| compound | space group | system | theory | remark | result |
|---|---|---|---|---|---|
| D019 WIr₃ | - | manganese substitutional on tungsten, 25% Mn | MS0 | - | D(E) averaged from about 0.4 eV below to about 0.4 eV above EF 0.560 states/eV per atom; spin polarisation near the Fermi level 30.66 %; net spin magnetisation per cell 3.514 μB; max. atomic spin moment ms 3.572 μB |
| cubic TaMnCo₂(1 1 0) slab | Fm3̄m | 8.3 Å film | PBEsol | - | work function 4.64 eV |
| tetragonal MgLa₂YO | P4/mmm | neutral vacancy on the lanthanum sublattice, 30-atom cell, from the pure elements | r2SCAN | - | E_f 1.85 eV |
| hexagonal Ta₄AuC₃ | P6₃/mmc | boron substitutional on carbon (site 2 of 2), 16.7% B | HSE06 | - | D(E) averaged from about 0.4 eV below to about 0.4 eV above EF 0.325 states/eV per atom |
| trigonal strontium arsenide(0001) slab | P3̄m1 | 6.7 Å film | HSE06 | - | calculated minimum direct band gap 2.028 eV |
| monoclinic CdSnSiO₅ | C2/c | aluminum substitutional on silicon, 1 in 4 | r2SCAN | - | lattice constant a 6.769 Å; lattice parameter b 8.763 Å; unit cell dimension c 7.338 Å; average nearest-neighbor distance at the 4-coordinate dopant site 1.757 Å; relative change in mean atomic volume 1.169 % |
| monoclinic Sb₆STe₈ | Cm | 2D sheet, 2 layers | rVV10 | - | cleavage energy Ecl 0.43 J m-2 |
| β1-Cu₃Al | - | cadmium substitutional on aluminum, 1 in 8 | r2SCAN | - | D(E) averaged from about 0.4 eV below to about 0.4 eV above EF 0.262 states/eV per atom |
| monoclinic PdTeSe | P2₁/m | neutral vacancy on the selenium sublattice, 48-atom cell, from the pure elements | HSE06 | doubtful: it includes the strain energy of another functional's geometry | E_f 0.53 eV |
| tetragonal TiCu₆GeSe₈ | I4̄m2 | tellurium substitutional on selenium (next to 3 Cu and 1 Ti), 1 in 16 | r2SCAN | - | lattice constant a 7.857 Å; unit cell dimension c 11.16 Å; average nearest-neighbor distance at the 4-coordinate dopant site 2.583 Å; relative change in mean atomic volume 1.187 % |
| orthorhombic BaAu₂GeTe₄(0 1 0) slab | I222 | 15.9 Å film | HSE06 | - | conduction band minimum below the vacuum level 4.55 eV |
| TiNbMo | P3m1 | (11-20) surface, 8.9 Å film | r2SCAN | - | surface energy γ 2.33 J m-2 |
| monoclinic ZrSn₂S₂Se₄ | C2/m | - | mTASK | doubtful | reciprocal of the direction-averaged inverse hole effective mass 0.446 mₑ |
| La2Ir6Zn | P-3m1 | - | PBEsol | - | E_f -0.24 eV atom⁻¹ |
| Nb5Te4 | I4/m | (101) surface, 10.3 Å film | PET-OMat-S (machine-learned potential) | - | surface energy γ 1.05 J m-2 |
| monoclinic MgCdZn₂Se₄(0 1 0) slab | Cm | 4.1 Å film | HSE06 | - | surface energy γ 0.29 J m-2 |